When C_O in O₁₂Tm₆U (R3̄) (Wyckoff site 18f, x = 0.03, y = 0.2, z = 0.89) is calculated with r2SCAN with HSE06 band edges (remark: further charges may be stable; 4f levels left out), the (3+/4+) CTL above the VBM is 1.81 eV, the (3+/4+) CTL below the CBM is 1.91 eV, the (+/3+) CTL above the VBM is 2.50 eV and the (+/3+) CTL below the CBM is 1.22 eV. When Al_S in magnesium thioaluminate (R3̄m) (multiplicity 6, Wyckoff letter c, fractional position 0, 0, 0.12) is calculated with r2SCAN+rVV10 with HSE06 band edges, the (3-/-) CTL above the VBM is 2.66 eV and the (3-/-) CTL below the CBM is 0.32 eV. When the Va_As-Va_Ga complex in ZB gallium arsenide is calculated with r²SCAN, the (0/+) CTL above the VBM is 0.03 eV and the (2-/0) CTL above the VBM is 0.51 eV. We ran r2SCAN with HSE06 band edges on Sb_Ge in lithium metagermanate (Cmc2₁) (remark: further charges may be stable) and found that its (-/+) CTL above the VBM is 3.55 eV and its (-/+) CTL below the CBM is 2.12 eV. When Fe_Mg in CuMgO₄V (Cmcm) is calculated with r2SCAN with HSE06 band edges, the (0/+) CTL above the VBM is 1.17 eV, the donor ionization energy (0/+) is 1.47 eV, the acceptor ionization energy (-/0) is 2.31 eV and the (-/0) CTL below the CBM is 0.33 eV. We ran HSE on Ba_K in KRbS (Pnma) and found that its (0/+) CTL above the VBM is 3.33 eV and its donor ionization energy (0/+) is 0.07 eV. We ran r2SCAN with HSE06 band edges on La_Ba in BaMoO₆Se (P2₁/c) (remark: further charges may be stable) and found that its (0/+) CTL above the VBM is 3.33 eV and its donor ionization energy (0/+) is 1.10 eV. We ran r2SCAN with HSE06 band edges on Hᵢ in vysotskite (palladium sulfide) (P4₂/m) and found that its (0/+) CTL above the VBM is 0.83 eV and its donor ionization energy (0/+) is 0.02 eV. We ran PBE0 on the Zn_Sn-Zn_Sn complex in tetragonal rutile tin dioxide (remark: the host may rearrange around Zn_Sn–Zn_Sn(-2)) and found that its (3-/2-) CTL above the VBM is 2.63 eV. When Va_Sr in Nb₆O₂₉Sr₁₄ (P1) (1a site at (0.62, 0.88, 0.24)) is calculated with HSE (remark: The perfect crystal gains by a distortion that a defect or a carrier set off in another calculation, so it is probably unstable at 0 K, and these numbers are for the undistorted form), the (+/2+) CTL above the VBM is 0.34 eV, the (+/2+) CTL below the CBM is 4.48 eV, the (0/+) CTL above the VBM is 0.65 eV, the donor ionization energy (0/+) is 4.16 eV, the (2-/0) CTL above the VBM is 1.32 eV and the (2-/0) CTL below the CBM is 3.49 eV. We ran r2SCAN with HSE06 band edges on Hᵢ in CaO₅Te₂ (P2₁/c) and found that its (-/+) CTL above the VBM is 3.29 eV and its (-/+) CTL below the CBM is 1.42 eV. We ran r2SCAN with HSE06 band edges on Va_Si in tetragonal silicon disulfide (remark: further charges may be stable) and found that its (0/2+) CTL above the VBM is 0.98 eV, its (0/2+) CTL below the CBM is 3.22 eV, its acceptor ionization energy (-/0) is 2.62 eV, its (-/0) CTL below the CBM is 1.58 eV, its (2-/-) CTL above the VBM is 2.70 eV and its (2-/-) CTL below the CBM is 1.50 eV. When Br on Se's site in Tl3VSe4 (I-43m) is calculated with r2SCAN+rVV10 with HSE06 band edges, the (0/+) CTL above the VBM is 1.40 eV and the donor ionization energy (0/+) is 0.90 eV. We ran HSE on F_O in C₁₆H₁₂N₂O₈ (P1̄) (atomic position 2i: 0.31, 0.17, 0.72) and found that its (0/+) CTL above the VBM is 0.77 eV, its donor ionization energy (0/+) is 2.47 eV, its acceptor ionization energy (-/0) is 3.14 eV and its (-/0) CTL below the CBM is 0.10 eV. We ran r2SCAN with HSE06 band edges on Va_Al in ordered Ga₀.₂₅Al₀.₇₅P (P4̄3m) (remark: further charges may be stable) and found that its (+/3+) CTL above the VBM is 0.76 eV, its (+/3+) CTL below the CBM is 1.56 eV, its (-/+) CTL above the VBM is 1.06 eV, its (-/+) CTL below the CBM is 1.25 eV, its (3-/2-) CTL above the VBM is 1.75 eV and its (3-/2-) CTL below the CBM is 0.56 eV. We ran r2SCAN+rVV10 with HSE06 band edges on Va_S in ordered Hg₀.₇₅Zn₀.₂₅S (P4̄3m) and found that its (0/2+) CTL above the VBM is 0.67 eV and its (0/2+) CTL below the CBM is 0.38 eV.